First-principles data

## bare W(110), reaction Hf(MeCp)2Me(OMe) → C14H19HfO* + H* (by C-H scission; Hf(MeCp)2Me(OMe) = methoxo(methyl)bis(methylcyclopentadienyl)hafnium) at a full inhibitor layer of trimethoxy(propyl)silane (bound by Si(nPr)(OMe)3 → SiC5H13O2* + CH2O* + ½ H2; 2.0 per nm²), 1.48 nm² cell
r²SCAN+rVV10 results
remark: the reference layer relaxed to a lower form
reacting C-H distance at the transition state: 1.75 Å
reacting H-W distance at the transition state: 1.87 Å
reacting C-W distance at the transition state: 2.61 Å

## gaseous IrCl(OH), name: chloro(hydroxo)iridium
ωB97M-V//ωB97X-D3(BJ) results
remark: not checked against measurements; a ground state's spin is unsure; spin-contaminated
adiabatic ionization potential: 9.50 eV

## bare Ru(0001), AlCl3 adsorbed on a full inhibitor layer of (dimethylamino)trimethylsilane (bound by SiMe3(NMe2) → SiC5H14N* + ½ H2; 1.9 per nm²), 1.57 nm² cell, gas at 10 Pa
transition-state theory on rev-vdW-DF2//r²SCAN+rVV10 results
remark: not checked against measurements; the inhibitors move aside, over an unknown barrier; with estimated vibrations
log10 of the fractional coverage of physisorbed or chemisorbed intact molecules in equilibrium with the gas at 250 °C, not counting reactions: -0.9

## bare Cu(111), (cyclopentadienyl)tris(dimethylamido)hafnium adsorbed on a full inhibitor layer of HCOOH (bound by HCOOH → CHO2* + ½ H2; 6.7 per nm²), 1.48 nm² cell
transition-state theory on r²SCAN+rVV10 results
remark: not checked against measurements; with estimated vibrations
activation energy for molecular desorption from the Arrhenius equation at 250 °C: 0.83 eV
log10(A_des / s⁻¹) for molecular desorption at 250 °C: 19.1
log10 k_des (k_des in s⁻¹) for desorption of the intact molecule at 150 °C: 9.2
log10 k_des (k_des in s⁻¹) for desorption of the intact molecule at 250 °C: 11.1
log10 k_des (k_des in s⁻¹) for desorption of the intact molecule at 350 °C: 12.4

## W(NtBu)2(NMe2)2 adsorbed on α-quartz SiO2(0001) with 9.7 geminal silanols per nm², coverage 0.70 per nm², intact
r²SCAN+rVV10 results
remark: at best metastable, as a reacted form is lower in r2SCAN+rVV10
length of the shortest O-H···N H-bond, measured from the surface H atom to the acceptor: 1.72 Å
largest adsorption-induced change in W-N bond length: 0.055 Å
largest adsorption-induced change in C-N bond length: 0.018 Å
largest adsorption-induced change in C-H bond length: -0.012 Å

## non-crystalline In–Ga–Zn oxide with [In]:[Ga]:[Zn] = 1:3:2, O atom (neighbours Ga at 1.82 Å (which has 4 O), Ga at 1.87 Å (5 O), Zn at 2.01 Å (5 O); 3.31 Å from the defect) at an O vacancy (charge +2; the missing O was bonded to 1 In, 1 Ga and 1 Zn; nearest metals In at 2.4 Å, Zn at 2.4 Å, Ga at 3.2 Å, Ga at 3.3 Å and In at 3.4 Å)
LAK with a full core hole on r²SCAN geometries results
remark: such values missed their lab check; a learned potential made the glass; includes a lasting rearrangement of the glass
defect-induced shift of the same atom's O K-edge onset: -0.77 eV
O K-edge absorption centroid shift relative to the same atom without the defect: 0.12 eV

## non-crystalline In–Ga–Zn oxide with [In]:[Ga]:[Zn] = 3:1:2, O atom (neighbours Ga at 1.82 Å (which has 4 O), Zn at 1.92 Å (4 O), Zn at 1.94 Å (3 O); 3.19 Å from the defect) at interstitial H (charge -1; as H on metal; nearest metals Zn at 1.6 Å, In at 2.1 Å, Zn at 2.6 Å, Zn at 2.7 Å and Zn at 3.1 Å)
r²SCAN ΔSCF results
remark: not checked against measurements; a learned potential made the glass; usually not the lowest form at this charge; without the cell's charged background, about 0.2 eV higher per unit of positive charge
O 1s core-level shift (CLS) from the mean O binding energy in the pristine film: 0.07 eV

## rearranged amorphous Si3N4 with NH2 and NH groups, recoil ejection of Si from the surface, Si bonded to 4 N atoms of the slab and 3.29 Å lower than the highest atom, initial velocity along the outward normal, 1.16 nm² supercell, T = 0 K
PBEsol on r²SCAN geometries results
remark: not checked against measurements; a learned potential made the glass
single-point removal energy of neutral Si with no geometry optimization: 15.44 eV